Calculated properties

## monoclinic Hg3Te2I2 in C2/c, #15
r²SCAN+rVV10 results
hole mass (at 16° from the normal to the ab plane): 1.9 m_e
hole mass (at 16° from a): 2.8 m_e
hole mass (along b): 3.0 m_e

## monoclinic Sc2OSe2 in C2/m, #12
DFT-r2SCAN results
hole mass (at 13° from the normal to the bc plane): 0.45 m_e
hole mass (at 13° from c): 0.98 m_e
hole mass (along b): 1.2 m_e